Computed values

Task: estimate the GW (G₀W₀@HSE06) result for SrMg3SnN4 (space group Cm).
Answer: calculated band gap 2.49 eV

Task: estimate the WC result for Al2CTe (space group I-42d).
Answer: calculated band gap 0.63 eV

Q: What does HSE06+D3(BJ) give for PF3 (space group Ama2) (at 0.5 GPa)?
A: The calculated band gap is 7.24 eV.

Q: What does HISS give for Ti2Ru (space group P4/mmm, tetragonal)?
A: The calculated band gap is 0.00 eV.